Simulation summary

GeNi2SiY (space group P4/nmm, No. 129), 1/1 SL by r2SCAN+rVV10 -> density of states within about 0.4 eV of the Fermi level 0.504 states/eV per atom
rock-salt indium antimonide by OFR2 -> density of states within about 0.4 eV of the Fermi level 0.584 states/eV per atom
Ca2Mg4Se3S3 (space group P2/c), 2 + 2 superlattice by LDA -> hole mass (harmonic mean over directions) 0.439 m_e
Fe2CoNi2Ir7 (space group Cmm2), 2 + 2 superlattice by PBEsol -> mean distance from Ni to its 12 nearest neighbours 2.596 Å
CsKRuI6 (space group F-43m), 1 + 1 superlattice by PBEsol -> volume 37.5 Å³ per atom
Cu-Ni compound CuNi (space group P-6m2, No. 187), 3/3 SL by PBEsol -> net magnetic moment 0.26 μB per atom
lanthanum nickel platinum germanide (La2NiPtGe4) (space group C2/m, No. 12), 2/2 SL by HSEsol -> calculated band gap 0.00 eV
Mo-Al compound MoAl5 (space group P6322, No. 182) by PBEsol+DMFT -> largest lasting moment of a d shell in the paramagnet 0.017 μB, largest instantaneous moment of a d shell 1.726 μB, mass enhancement of the quasiparticles 1.058
InS3Sc3Se3 (space group R3, No. 146), 1/1 SL by AM05 (remark: doubtful: it includes the strain energy of another functional's geometry) -> formation energy -1.47 eV per atom
Heusler Co2FeGa by r2SCAN -> density of states within about 0.4 eV of the Fermi level 0.455 states/eV per atom, spin polarisation near the Fermi level -18.43 %, largest spin moment on one atom 2.914 μB
ordered Y3Ru2Zn0.5Cd0.5 (space group P4/mmm, No. 123), 2/2 SL by PBEsol -> volume 20.4 Å³ per atom
ordered Ba0.5Sr0.5FeCoP2 (space group C222, No. 21), 1/1 SL by SOGGA -> volume 16.3 Å³ per atom